r2SCAN with half a core hole run on InGaZnO₄ (amorphous, quench rate = 270 K/ps), O atom (neighbours Ga at 1.78 Å (which has 4 O), Ga at 1.95 Å (5 O), Ga at 1.96 Å (5 O)), non-defective cell, melt-quench realization 7, spectrum broadened by 1 eV, photon energies calibrated using the experimental ZnO peak (remark: not checked against measurements; a learned potential made the glass) finished: oxygen K-edge photoabsorption cross section at peak 1 of 4 = 1.12 Mb, σ_peak (O K-edge, 2nd of 4 peaks) = 1.01 Mb, peak absorption cross section σ_peak at the oxygen K edge (3rd peak out of 4) = 0.94 Mb, σ_abs at the 4th of 4 O K-edge maxima = 0.48 Mb
rev-vdW-DF2 run on bare Ni(111), ordered monolayer of the phosphonic acid C6H7O3P (R-PO(OH)2 → RPO3H* + ½ H2, R = phenyl), 3.85 molecules per nm², 2 per cell (remark: this kind of calculation missed its lab check) finished: adlayer thickness from the outermost atom of the uncoated surface to that of the adsorbates, disregarding hydrogen = 6.7 Å
harmonic transition-state theory on rev-vdW-DF2 run on the reaction Cu(CH3C(CH2)CH3)* → Cu* + CH3C(CH2)CH3* on Al/Cu-terminated θ-CuAl2(101) (remark: this method missed its lab check on barriers) finished: log10 k_fwd (s⁻¹) at 200 °C = 6.7, log10 k_fwd (s⁻¹) at 300 °C = 7.7, log10 k_fwd (s⁻¹) at 400 °C = 8.4, common logarithm of the rate constant of the back reaction in s⁻¹ per site, at 300 °C and unit coverages = 8.5
rev-vdW-DF2//r2SCAN+rVV10 run on O-covered Ir(100) at a coverage of 3.4 O atoms/nm², starting from the clean surface, reaction 1/2 O2(g) → O(surface), 1.18 nm² surface cell (remark: r2SCAN+rVV10 missed its lab check) finished: average reaction energy from zero to this coverage = -2.11 eV, mean differential reaction energy over the coverage step from 0.9 per nm² to this coverage = -2.13 eV
PBEsol on r2SCAN+rVV10 geometries run on freestanding (100)-oriented Hf₀.₅Zr₀.₅O₂ thin film 6 cation layers thick, cut from the ferroelectric orthorhombic Pca2_1 phase, spontaneous polarization along c, alternate-plane Hf/Zr ordering, 1×2 surface cell, unterminated, 2 Nd_Hf and 1 V_O in a 51 Å² cell, dopants in the central cation layers (remark: not checked against measurements; the doped film is only metastable; its sign can depend on which middle layer the dopants took) finished: dopant-induced change in the vacuum energy difference across the slab (surface with higher E_vac before doping minus the opposite surface) = -0.47 eV
r2SCAN+rVV10 run on wz-Al₀.₇₅Sc₀.₂₅N alloyed with As at an anion fraction of 8.33%, 0 GPa, one Al₃₆Sc₁₂N₄₄As₄ quasirandom supercell, spatially uniform +P to −P switching through P6_3/mmc finished: VTS per cation = 22.91 Å³, c/a ratio in the transition-state geometry = 1.289, calculated bandgap (at the transition state) = 1.35 eV
LAK on r2SCAN geometries run on β-Ga₂O₃ (C2/m) with substitutional Se_Ga at a concentration of 1.6×10²¹ cm⁻³ (4.17% of Ga sites), periodic supercell, dopant charge state q = 0, site next to 4 O, undoped r2SCAN cell parameters, site point group m, SOC not included (remark: not checked against measurements; another form is close in energy, and other methods may prefer it) finished: EV(doped) − EV(undoped) with the host cores aligned = 0.007 eV, spectral weight retained by the valence band edge = 90 %, Se character of the VBM = 0.2 %, VB edge exchange splitting (minority spin minus majority spin) = 0.017 eV, change in CBM energy due to doping, with the host atom cores as reference = 0.283 eV, Bloch character retained by the conduction band edge = 81 %
DLPNO-CCSD(T)/CBS//B3LYP-D4 plus ωB97M-V/SMD solvation with no outer waters and a literature proton hydration energy run on acid dissociation [Pt(C₂H₈N₂)(H₂O)₂]²⁺ ⇌ [Pt(C₂H₈N₂)(OH)(H₂O)]⁺ + H⁺ in water, ligand, in any protonation state: ethylenediamine (remark: the same calculation in ωB97M-V/SMD missed its lab check; the method's mean absolute error on like measurements is 4.4 log units) finished: ionisation constant pKa at 25 °C = 2.9
r2SCAN+rVV10//rev-vdW-DF2 run on O₃* → O₂* + O* on Ru(0001) at a MeCp precoverage of 1.9 nm⁻², surface cell area 1.59 nm² (remark: the same calculation in rev-vdW-DF2 missed its lab check on clean surfaces' barriers; no saddle, as the path falls straight to the products; a reactant or product has no intact minimum) finished: top of the proposed energy profile, with the gas-phase reactant as the zero of energy = -4.20 eV
rev-vdW-DF2 run on clean silver (111) surface, ordered monolayer of the sulfonic acid C4H10O3S (R-SO3H → RSO3* + ½ H2, R = butyl), packing density 3.97 molecules/nm², 2 per supercell (remark: not checked against measurements) finished: SAM formation energy per molecule vs the unfunctionalized surface and gas-phase precursor (negative if exothermic) = -1.09 eV, area-normalized reaction energy with respect to the uncoated substrate and the vapor (negative values favorable) = -4.3 eV/nm², bare-substrate work function = 4.80 eV
CCSD(T)//ωB97X-D3(BJ) run on gaseous SbH2(NHtBu), name: (tert-butylamido)dihydridoantimony (remark: not checked against measurements; the ion is at best metastable) finished: adiabatic ionization energy = 7.86 eV, adiabatic electron affinity (AEA) = -0.28 eV, first VDE of the corresponding monoanion = 0.82 eV
rev-vdW-DF2 run on solid Os(C14H15)(C5Me5) (C14H15 has SMILES Cc1c2c(c(C)[c-]3cccc13)CCC2), molecular crystal, space group P-1, 2 formula units per primitive cell, hypothetical packing copied from the Ru analogue finished: mean bond length ⟨d(Os–C)⟩ = 2.203 Å, shortest C···C contact between neighboring molecules = 3.15 Å, min. intermol. C-H dist. = 2.60 Å, shortest H···H contact between neighboring molecules = 2.10 Å